Si7 Zr10 in P$\bar{3}$1m, #162, Sn-for-Si substitution (6-fold site), 1 out of 21 / BEEF-vdW / electronic density of states near the Fermi level (within about 0.4 eV): 0.635 states/eV per atom